BaPbSnF6 (P4/nmm); r2SCAN+U; calculated smallest direct gap: 4.08 eV
Al1 Fe4 Si3 Th4 (#99); HSE06; calculated Eg: 0.0 eV
Al2 B1 In1 O6 (#62); HSE06; calculated smallest direct gap: 5.47 eV
Ge2 Pb1 Sn1 Y2 (#59); r2SCAN; crystallographic density Dx: 7.23 g/cc; cohesive energy (E_coh): 4.28 eV per atom; N(EF): 0.452 per eV per atom
La1 N5 Ti3 V1 (#59); PBEsol; cell volume per atom: 11 A^3/atom
Ca1 Ge1 (#63); r2SCAN; net spin moment: 0.0 μ_B/atom
Tl2CS3 (thallium(I) trithiocarbonate) (#15); a fit to the RPA's screening (on r2SCAN's bands); screening parameter μ: 1.21 Å⁻¹
Al1 Cr2 F15 Y2 (#167); r2SCAN; heat of formation: -3.8 eV per atom